DFT results

r²SCAN+U predicts that MnBO3 (space group C2/c) has a free energy of adsorption ΔG_ads of OH of 1.62 eV, an oxygen evolution overpotential η of 1.00 V, a Gibbs free energy change for converting adsorbed OH to adsorbed O of 2.23 eV and an abs(ΔG_O* − ΔG_OH* − 1.6 eV) of 0.63 eV. r²SCAN+U predicts that YCrTeO6 (space group P-31c) has a free energy of adsorption ΔG_ads of OH of 0.67 eV, an oxygen evolution overpotential η of 0.75 V, a Gibbs free energy change for converting adsorbed OH to adsorbed O of 0.90 eV and an abs(ΔG_O* − ΔG_OH* − 1.6 eV) of 0.70 eV. r²SCAN+U gives HfVO4 (space group C2/m) a free energy of adsorption ΔG_ads of OH of 0.40 eV. DFT-r2SCAN predicts that RbNaPrNbO5 (space group P4/nmm) has a free energy of adsorption ΔG_ads of OH of 1.21 eV. DFT-r2SCAN predicts that Ag2ZnSiO4 (space group Pc) has a free energy of adsorption ΔG_ads of OH of 1.32 eV, an oxygen evolution overpotential η of 1.24 V, a Gibbs free energy change for converting adsorbed OH to adsorbed O of 2.47 eV and an abs(ΔG_O* − ΔG_OH* − 1.6 eV) of 0.87 eV. r²SCAN+U gives CaVO2 (space group R-3m) a free energy of adsorption ΔG_ads of OH of -0.82 eV, an oxygen evolution overpotential η of 1.67 V, a Gibbs free energy change for converting adsorbed OH to adsorbed O of 0.18 eV and an abs(ΔG_O* − ΔG_OH* − 1.6 eV) of 1.42 eV. r²SCAN+U predicts that AgMnVO4 (space group Pnma) (face: (1 1 0)) has a free energy of adsorption ΔG_ads of OH of 1.08 eV. DFT-r2SCAN predicts that Cu2CdSiO4 (space group Pc) has a free energy of adsorption ΔG_ads of OH of -0.12 eV, an oxygen evolution overpotential η of 0.87 V, a Gibbs free energy change for converting adsorbed OH to adsorbed O of 1.81 eV and an abs(ΔG_O* − ΔG_OH* − 1.6 eV) of 0.21 eV. r²SCAN+U predicts that Li5Mn2Fe3O10 (space group P-1) has a free energy of adsorption ΔG_ads of OH of 1.08 eV, an oxygen evolution overpotential η of 0.74 V and a Gibbs free energy change for converting adsorbed OH to adsorbed O of 1.97 eV. r²SCAN+U predicts that CaV4O9 (space group P4/n) has a free energy of adsorption ΔG_ads of OH of -0.30 eV, an oxygen evolution overpotential η of 1.45 V and a Gibbs free energy change for converting adsorbed OH to adsorbed O of 0.77 eV. DFT-r2SCAN predicts that BaTiV2O8 (space group P-3m1) has a free energy of adsorption ΔG_ads of OH of 2.18 eV, an oxygen evolution overpotential η of 0.97 V, a Gibbs free energy change for converting adsorbed OH to adsorbed O of 2.20 eV and an abs(ΔG_O* − ΔG_OH* − 1.6 eV) of 0.60 eV. DFT-r2SCAN gives NbSbO5 (space group C2/c) a free energy of adsorption ΔG_ads of OH of 2.33 eV, an oxygen evolution overpotential η of 1.10 V, a Gibbs free energy change for converting adsorbed OH to adsorbed O of 2.16 eV and an abs(ΔG_O* − ΔG_OH* − 1.6 eV) of 0.56 eV. r²SCAN+U predicts that GeMoO4 (space group I41md) has a free energy of adsorption ΔG_ads of OH of -0.08 eV, an oxygen evolution overpotential η of 1.86 V, a Gibbs free energy change for converting adsorbed OH to adsorbed O of 0.28 eV and an abs(ΔG_O* − ΔG_OH* − 1.6 eV) of 1.32 eV. r²SCAN+U gives tetragonal spinel cobalt manganite a free energy of adsorption ΔG_ads of OH of 1.11 eV, an oxygen evolution overpotential η of 0.93 V, a Gibbs free energy change for converting adsorbed OH to adsorbed O of 2.16 eV and an abs(ΔG_O* − ΔG_OH* − 1.6 eV) of 0.56 eV. r²SCAN+U predicts that AgFe2Mo3O12 (space group P-1) has a free energy of adsorption ΔG_ads of OH of 0.95 eV, an oxygen evolution overpotential η of 1.03 V, a Gibbs free energy change for converting adsorbed OH to adsorbed O of 2.26 eV and an abs(ΔG_O* − ΔG_OH* − 1.6 eV) of 0.66 eV.